With ωB97X-D3(BJ), we obtain for the gas-phase ligand-exchange reaction TaBr5 + SiH(CH3)3 → TaHBr4 + SiBr(CH3)3 a r(Ta–Br) of the reacting bond in the first reactant of 2.46 Å, a BO_Mayer(Ta–Br) of the reacting bond in reactant 1 of 1.15, a q_Hirshfeld(Ta) in the first reactant of 0.48 e, a Si–H bond length (reacting bond, second reactant) of 1.49 Å, a Mayer bond order of the reacting Si-H bond in the second reactant of 0.94 and a Hirshfeld partial charge on the Si atom of the second reactant of 0.36 e. With ωB97X-D3(BJ), we obtain for the product complex of the gas-phase protolysis TaH3Br2 + H2 → TaH4Br + HBr (singlet) a length of the Ta–Br bond that is cleaved in the reaction of 2.72 Å, a Mayer bond order of the Ta–Br bond broken in the reaction of 0.43, a length of the H-H bond cleaved in the reaction of 2.79 Å, a Mayer BO for the H-H bond that undergoes cleavage of 0.00, a Ta-H internuclear distance for the bond formed in going from reactants to products of 1.77 Å and a Ta-H MBO (bond formed on reaction) of 0.97.